| Crystal | System | Theory | Remark | Segregation energy from a substitutional site in bulk Al3Sc (negative if bound) (most stable site) [eV] |
|---|---|---|---|---|
| substitutional Co on the Sc sublattice at the L12 Al3Sc Σ11[1-10](113) STGB | one segregated atom for every 1.11 nm² of boundary | RPBE | not checked against measurements | -0.87 |